rev-vdW-DF2 gives the reaction TiI4* + SiH3* → TiI3* + SiH3I* on Si/Ti-terminated Ti5Si3(0001) (remark: this method missed its lab check; the program warned about an electronic state) an activation barrier from the separately adsorbed reactants of 1.14 eV.